First-principles data

At the r2SCAN+U+rVV10 level, MgSc2O4 (Fd-3m) shows a calculated direct gap E_g^dir of 4.45 eV. According to a learned potential, on slabs that it relaxed and DFT didn't, Y5InSe4 (I4/m) (face: (0 0 1)) has an area-weighted surface energy of the Wulff shape (MLIP-relaxed slabs, no DFT relaxation) of 0.79 J/m2, a Wulff area fraction of the main facet family from slabs relaxed with a machine-learning potential but not with DFT of 58 %, a flatness of the Wulff polyhedron based on surface slabs relaxed only with a machine-learned force field of 1, a Wulff shape elongation (MLIP-relaxed slabs, no DFT relaxation) of 1, a sphericity Ψ of the Wulff construction from slabs optimized with a machine-learned interatomic potential and not with DFT of 0.83 and an area fraction of {001} facets in the Wulff shape (MLIP-relaxed slabs, no DFT relaxation) of 32.7 %. At the r2SCAN level, CuCdSb (F-43m) shows a modulus of rigidity of 28 GPa and a Young's modulus of 75 GPa. At the HSE06 level, Ba15SrHf4Ti12O48 (R3m) shows a heat of formation of -3.29 eV/atom.